Compound; Space group; Theory; Remark; E_form [eV/atom]
Ga2LaO6Y; R32, no. 155; PBE; -; -2.65
PdPtSi; Amm2, no. 38; LDA; doubtful: it includes the strain energy of another functional's geometry; -0.71